First-principles data

- the aqueous oxidation of the Si-Si bond of SiH2(OH)-SiH2OH (a cluster model of silicon) by H2O2, 3 further explicit waters, etchant at 1 mol/L, multistep oxidation: DLPNO-CCSD(T)/CBS//B3LYP-D4 plus ωB97M-V/SMD solvation (remark: this method missed its lab check) Gibbs free energy of activation ΔG‡ at 25 °C for the greatest climb from the reactants or any previously reached minimum 96.9 kJ mol⁻¹, log10(k_Eyring/s⁻¹) per bond at 25 °C with 1 mol/L etchant -4.2
- hydrolysis of Si(OSiH₃)₂(NH₂)-OSiH₃ (a SiON cluster model) at the Si-O bond by liquid water, 3 further explicit waters, in pure water, associative path: LC-ωPBE-D3(BJ)/SMD//B3LYP-D4 (remark: this method missed its lab check) Gibbs free energy of activation ΔG‡ at 25 °C for the greatest climb from the reactants or any previously reached minimum 79.4 kJ mol⁻¹, common logarithm of the transition-state theory (TST) rate per bond per second in pure water at 25 °C -1.1